* K₂MnCl₄Br₂(1 0 1) surface (I4/mmm), 17.0 Å film: HSE06 hybrid DFT largest single-site spin moment (m_max) 3.328 Bohr magnetons